With PET-OMat-S (machine-learned potential), we obtain for RhAu8 in I4/mmm (remark: without LO-TO splitting) a highest Γ-point phonon frequency of 142 cm-1.
With rVV10, we obtain for C6H6N2O2Se in P-1 a wavenumber of the lowest-lying optical phonon at the Brillouin zone centre (negative if imaginary) of 45.13 cm-1.
Calculations on UCoGa5 in P4/mmm (+1.5% biaxial strain in the (001) plane, other dimensions held) with TM yield a N(E) within ~0.2 eV of E_F of 0.537 states/eV per atom.
Calculations on Ba3GeS4 in P4/mmm with PET-OMat-S (machine-learned potential) yield an isotropic shear modulus μ (Hill approximation) of 23.44 GPa, a Young's modulus (Voigt–Reuss–Hill average) of 59.23 GPa, an elastic constant C11 of 69.79 GPa, an elastic constant C12 of 37.86 GPa, an elastic constant C13 of 17.04 GPa and an elastic constant C33 of 92.02 GPa.
Calculations on BaZnPb2 in I4/mmm with LDA (remark: doubtful: it includes the strain energy of another functional's geometry) yield a formation energy per atom of -0.27 eV/atom.
With SOGGA, we obtain for SnSe in P2_1/m (remark: doubtful) an electron band mass of 0.11 mₑ.
Calculations on Ti5Mo4Ru in P4/mmm with HSE yield a N(E) within ~0.2 eV of E_F of 1.110 states/eV per atom.
With GGA-PBEsol, we obtain for Ca2Ir4GaSi3 in P-4m2 an elastic constant C33 of 232.3 GPa, an elastic constant C44 of 51.36 GPa, a Poisson's ratio (Voigt–Reuss–Hill average) of 0.346, a longitudinal sound speed in the polycrystalline material of 4.885 km s⁻¹, a polycrystalline shear wave velocity of 2.372 km s⁻¹ and a θ_D^el of 309.9 K.